trigonal Ni2AgInSb (P3m1) by PBEsol => crystallographic density Dx 9.191 g/cm^3, average nearest-neighbour interatomic distance 2.588 Å, cell length a 4.216 Å, c-axis length 5.421 Å, average Ag-site bond length (11 nearest neighbors) 2.845 Å
orthorhombic Cu3Al (Pmmn) by r²SCAN => crystallographic density Dx 7.494 g/cm^3, average nearest-neighbour interatomic distance 2.549 Å, cell length a 4.192 Å, unit-cell parameter b 5.108 Å, c-axis length 4.503 Å, shortest Cu–X distance (X any atom) 2.544 Å